DFT results

Q: What does CCSD(T)//PBE0-D3(BJ) give for the gas-phase reaction CH3NCO → CH3 + NCO (remark: not checked against measurements)?
A: The reaction enthalpy at 298 K is 373.7 kJ/mol.